{"compound": "bare W(110) surface", "system": "reaction [C4H10N]* + HfCp(NMe2)3 → NMe2* + [C4H10N]Hf(C5H5)(NMe2)2 (HfCp(NMe2)3 = (cyclopentadienyl)tris(dimethylamido)hafnium) at a full inhibitor layer of butylamine (bound by BuNH2 → C4H10N* + ½ H2; 6.1 per nm²), less one molecule per cell,, A = 1.48 nm² per cell", "method": "r²SCAN+rVV10", "remark": "not checked against measurements; from a constrained structure, not a true saddle", "transition-state energy (relative to the separated reactants) [eV]": 7.10, "activation barrier (from the adsorbed state) [eV]": 7.84}
{"compound": "gas-phase dissociative electron attachment e⁻ + GeH3Me → GeH3⁻ + CH3", "method": "B2GP-PLYP-D3(BJ)//ωB97X-D3(BJ)", "remark": "not checked against measurements", "thermochemical threshold energy at 0 K [eV]": 1.76}
{"compound": "gas-phase ion-pair formation e⁻ + CNMe → CH2NC⁺ + H⁻ + e⁻", "system": "parent molecule: methyl isocyanide", "method": "PBE0-D3(BJ)//ωB97X-D3(BJ)", "remark": "not checked against measurements", "thermochemical threshold energy at 0 K [eV]": 12.80}
{"compound": "ZnO", "space_group": "P63mc, No. 186", "system": "N_O at the (10-10) IDB* inversion domain boundary, charge state -1", "method": "r2SCAN meta-GGA", "Bader charge of N (on the site nearest the fault plane) [e]": -1.54, "distance from N to its nearest atom (on the site nearest the fault plane) [Å]": 1.896, "Bader charge of N (far from the fault) [e]": -1.53, "distance from N to its nearest atom (far from the fault) [Å]": 1.906}
{"compound": "GaS monolayer, free-standing, with one top-side S point vacancy and one Na atom", "system": "as adsorbed, incident from above, supercell with 63 atoms in the sheet", "method": "r²SCAN+rVV10", "highest filled level relative to the vacuum (on the atom's side) [eV]": -4.13, "lowest empty level relative to the vacuum (on the atom's side) [eV]": -3.50}
{"compound": "clean Si(001)-(2×1) under −1.5% biaxial strain", "system": "reaction Ge2H6(g) → GeH3* + GeH3* (dissociative adsorption; the two halves go to facing atoms of two dimer rows) at whichever two nearby dimer atoms give the lowest path (bare Si and bare Si), A = 2.29 nm² per surface cell", "method": "r²SCAN+rVV10", "remark": "not checked against measurements", "adsorption energy before reaction (negative if bound) [eV]": -0.68, "reaction energy (from the separated reactants to the product, at the best site found) [eV]": -2.54}
{"compound": "a-GaZnO (Ga:Zn = 1:5)", "system": "O atom (bonded to 1 Ga and 2 Zn; 3.43 Å from the defect) at interstitial H (charge -1; as a hydroxyl; nearest metals Zn at 2.2 Å, Ga at 2.3 Å, Zn at 2.5 Å, Zn at 2.6 Å and Zn at 2.7 Å)", "method": "LAK on r²SCAN geometries", "remark": "such values missed their lab check; a learned potential made the glass; metals trap two of the electrons, and in HSE06 such forms are almost never as stable as charge +1; includes a lasting rearrangement of the glass", "quadrupole coupling C_Q of ¹⁷O [MHz]": 3.66}
{"compound": "dissociative electron attachment to gas-phase CF3CHFCHF2 yielding rearranged CF3CHFCHF⁻ and F", "system": "parent molecule: 1,1,1,2,3,3-hexafluoropropane", "method": "r²SCAN-D4//ωB97X-D3(BJ)", "remark": "not checked against measurements", "thermochemical threshold energy at 0 K [eV]": 2.26}
{"compound": "gas-phase reaction Zr(NMe2)3(NiPr2) → ZrH(NMe2)3 + iPrN=CMe2", "method": "ωB97M-V//PBE0-D3(BJ)", "remark": "not checked against measurements", "reaction enthalpy at 298 K [kJ/mol]": 168.0, "Gibbs energy of reaction at 298 K and 1 bar [kJ/mol]": 109, "Gibbs energy of reaction at 500 K and 1 bar [kJ/mol]": 67, "Gibbs energy of reaction at 700 K and 1 bar [kJ/mol]": 25}
{"compound": "N on O's site in amorphous In-Ga-Zn oxide (In:Ga:Zn = 2:3:1)", "system": "at an O site originally bonded to Ga at 1.88 Å, Ga at 2.02 Å, Zn at 2.12 Å, In at 2.22 Å", "method": "HSE06 (relaxed in HSE06)", "remark": "a learned potential made the glass; not checked against measurements, and a related check on crystals missed; one site in one model", "transition level below conduction band (+1/0) [eV]": 1.41, "transition level below conduction band (0/-1) [eV]": 1.35, "transition level above valence band (+1/-1) [eV]": 1.46, "transition level above valence band (+1/0) [eV]": 1.43, "transition level above valence band (0/-1) [eV]": 1.49}
{"compound": "gas-phase reaction Ga(OEt) → Ga(OH) + C2H4", "method": "ωB97M-V//PBE0-D3(BJ)", "remark": "not checked against measurements", "activation enthalpy at 298 K (one step) [kJ/mol]": 265.7, "Gibbs energy of activation at 298 K and 1 bar (one step) [kJ/mol]": 265, "Gibbs energy of activation at 500 K and 1 bar (one step) [kJ/mol]": 264, "Gibbs energy of activation at 700 K and 1 bar (one step) [kJ/mol]": 262}
{"compound": "the gas-phase dissociative ionization e⁻ + C2HF5 → CF3⁺ + CHF2 + 2 e⁻", "system": "parent molecule: pentafluoroethane", "method": "B2GP-PLYP-D3(BJ)//ωB97X-D3(BJ)", "remark": "this method's mean absolute error is over its lab check's limit", "thermochemical threshold energy at 0 K [eV]": 13.01}
{"compound": "diffusion of the Sc self-interstitial along the coincidence interface of Al3Sc(111) with Ti-terminated TiN(111)", "system": "matched at 1:4 surface cells, rotated by 0°, TiN strained by -3.4% and -3.4%", "method": "RPBE", "remark": "the same calculation in r2SCAN missed its lab check; an idealized interface; a path might leave an antisite behind; may depend on the cell's width; the defect's lowest form includes an antisite, and might come apart", "migration barrier in the easiest direction minus the bulk's [eV]": 0.12, "migration barrier in the easiest direction minus the bulk's, plus the segregation energy [eV]": -0.36}
{"compound": "AlN (wurtzite), Zn content 8.33% and Ti content 8.33% of cation sites", "system": "(0001) growth plane, -2% biaxial strain, disorder represented by a single quasi-random Al40Zn4Ti4N48 supercell", "method": "r²SCAN+rVV10", "mean Bader charge of Al [e]": 2.50, "mean Bader charge of Zn [e]": 1.10, "mean Bader charge of Ti [e]": 2.04, "mean Bader charge of N [e]": -2.35}
{"compound": "Cl-covered InP(110) at a coverage of 16.3 Cl atoms/nm², starting from the clean surface", "system": "removal of one surface atom as PCl3(g), surface area of 1.47 nm² per cell", "method": "HSE06//r²SCAN+rVV10", "remark": "not checked against measurements; a rebuilt layer, which a real surface needn't reach; an upper bound", "removal energy (at the easiest site found, with any ligands taken from the surface) [eV]": 0.24}
{"compound": "aqueous cleavage of the Si-O bond of Si(OH)2-O in the ring Si(OH)2O(Si(OH)2O)3 (a cluster model of SiO2) by OH⁻", "system": "3 extra explicit H2O, [etchant] = 1 M, associative pathway", "method": "LC-ωPBE-D3(BJ)/SMD//B3LYP-D4", "remark": "this method missed its lab check", "Gibbs energy of the reactant complex relative to the separated reactants (25 °C) [kJ/mol]": -46.8, "Gibbs energy of the first transition state relative to the separated reactants (Si-O forms and H transfer, 25 °C) [kJ/mol]": -1.7, "Gibbs energy of the intermediate relative to the separated reactants (adduct, 25 °C) [kJ/mol]": -7.5, "Gibbs energy of the second transition state relative to the separated reactants (Si-O breaks, 25 °C) [kJ/mol]": 9.6, "Gibbs energy of the product complex relative to the separated reactants (25 °C) [kJ/mol]": -32.0}
{"compound": "aqueous cleavage of the Si-N bond of Si(SiH3)(NH2)2-NHSiH3 (a cluster model of silicon-rich nitride) by water", "system": "pure water, 3 explicit water molecules added, via the associative pathway", "method": "ωB97M-V/C-PCM//B3LYP-D4", "remark": "this method missed its lab check; ωB97M-V's Si-N barriers are far below those from measured etch rates", "Gibbs energy barrier at 25 °C (largest rise from the reactants or any minimum reached first) [kJ/mol]": 76.8, "log10 of the Eyring rate per bond in s⁻¹ (25 °C, in pure water)": -0.7}
{"compound": "the aqueous equilibrium [TiOF3(OH)]²⁻ + HF ⇌ [TiOF4]²⁻ + H2O", "method": "ωB97M-V/SMD//B3LYP-D4 with no outer waters", "remark": "not checked against measurements, and ωB97M-V/SMD's mean absolute error on binding constants is 8.1 log units", "log10 of the equilibrium constant at 25 °C": 11.2, "standard Gibbs energy of reaction at 25 °C [kJ/mol]": -63.7}
{"compound": "reaction Mo(PhEt)* + O* → Mo* + cyclo[C(CH2CH3)CHCH(O)CHCHCH]* on Mo(111)", "system": "PhEt: ethylbenzene", "method": "r²SCAN+rVV10//rev-vdW-DF2", "remark": "this method puts whole depositions too far uphill", "reaction energy (each species adsorbed separately) [eV]": 1.67}
{"compound": "wurtzite AlN", "space_group": "P63mc", "system": "In migration by the vacancy mechanism, path: the lowest for long-range travel within one plane, on Al's site, paired with a vacancy of Al, charge -3", "method": "DFT (PBEsol)", "remark": "a rival form or path lies close; not checked against measurements", "migration volume (positive if pressure raises the barrier) [Å³]": -1.6, "slope of the migration barrier with tensile biaxial strain in the (001) plane [meV/%]": 138, "slope of the migration barrier with tensile strain under uniaxial stress along [100] (minimum over orientations) [meV/%]": -9, "slope of the migration barrier with tensile strain under uniaxial stress along [100] (maximum over orientations) [meV/%]": 155}
{"compound": "a Si dangling bond (backed by three Si) near the interface of HfO2 on Si(001)", "system": "0.7 Å into the Si from interface 2, the lower (001) face of Si against HfO2, total charge 0, reaction: Si• + H2O → Si-OH + H", "method": "HISS", "remark": "one path at one site in one model; the released atom ends up bonded, not free; an end point may not be fully relaxed; the path dips below its end; not checked against measurements", "energy of the final state relative to the neutral dangling bond alone and H2O in the gas [eV]": -0.99}
{"compound": "theta-Al2O3", "system": "Ge interstitial (Ge_i), in the most stable geometry along its diffusion pathway", "method": "HSE06 hybrid DFT", "remark": "not checked against measurements", "lowest principal value of the elastic dipole (positive if it expands the crystal) (charge 0) [eV]": 11.6, "middle principal value of the elastic dipole (positive if it expands the crystal) (charge 0) [eV]": 25.5, "highest principal value of the elastic dipole (positive if it expands the crystal) (charge 0) [eV]": 48.0}
{"compound": "ZrSiO4", "space_group": "I41/amd", "system": "N on O's site, in its lowest form at each charge", "method": "HSE06 hybrid DFT", "remark": "not checked against measurements", "lowest principal value of the elastic dipole (positive if it expands the crystal) (charge -1, Fermi level at the valence band top) [eV]": 3.4, "middle principal value of the elastic dipole (positive if it expands the crystal) (charge -1, Fermi level at the valence band top) [eV]": 4.4, "highest principal value of the elastic dipole (positive if it expands the crystal) (charge -1, Fermi level at the valence band top) [eV]": 7.3}
{"compound": "Cs–La pair (neutral atoms, isolated)", "system": "lowest state found, E(AB) − E(A) − E(B)", "method": "scalar-relativistic LDA", "remark": "not checked against measurements", "interaction energy (0.35 Å apart) [eV]": 10849.1, "interaction energy (0.4 Å apart) [eV]": 7470.5, "interaction energy (0.45 Å apart) [eV]": 5328.5, "interaction energy (0.5 Å apart) [eV]": 3801.4, "interaction energy (0.6 Å apart) [eV]": 2074.0, "interaction energy (0.7 Å apart) [eV]": 1259.3}